{"formula": "Mg3H4O5", "sg": "P-3m1, No. 164", "case": "lithium-on-magnesium substitution (site 1 of 2), 1 out of 12", "xc": "r²SCAN+D3(BJ)", "remark": "doubtful: the result may have an error that comes from the set-up or the analysis", "doped-site bond distance d_avg, averaged over the 6 nearest neighbours [Å]": 2.131}
{"formula": "InF3", "sg": "R-3c", "case": "Sn substituting for In, 25% Sn", "xc": "DFT (r2SCAN)", "doped-site bond distance d_avg, averaged over the 6 nearest neighbours [Å]": 2.089}
{"formula": "HfTi4VN6", "sg": "P3m1", "case": "O substituting for N (site 2 of 6), 4.17% O", "xc": "DFT (r2SCAN)", "remark": "doubtful: the cells may differ in a second way, such as a distortion that only some of them made, so their differences needn't come from the stated change", "doped-site bond distance d_avg, averaged over the 6 nearest neighbours [Å]": 2.234}
{"formula": "AgCl", "sg": "R-3m, No. 166", "case": "oxygen-on-chlorine substitution, biaxial ε∥ = +2.4% on (111), doping level 1/16", "xc": "DFT (PBEsol)", "doped-site bond distance d_avg, averaged over the 6 nearest neighbours [Å]": 2.427, "change in average atomic volume [%]": -1.486}
{"formula": "W4Ta2CN5", "sg": "Cm, No. 8", "case": "oxygen-on-nitrogen substitution (site 2 of 5), 20% O doping", "xc": "DFT (r2SCAN)", "remark": "doubtful: the result may have an error that comes from the set-up or the analysis", "doped-site bond distance d_avg, averaged over the 6 nearest neighbours [Å]": 2.259}
{"formula": "TiZr2N3", "sg": "P-3m1, No. 164", "case": "hafnium-on-zirconium substitution, 25% Hf doping", "xc": "DFT (PBEsol)", "remark": "doubtful", "doped-site bond distance d_avg, averaged over the 6 nearest neighbours [Å]": 2.217, "change in average atomic volume [%]": -0.644}
{"formula": "AlSc2YN4", "sg": "P2/m, No. 10", "case": "hafnium-on-scandium substitution (site 2 of 2), 1 out of 8", "xc": "DFT (PBE)", "doped-site bond distance d_avg, averaged over the 6 nearest neighbours [Å]": 2.261}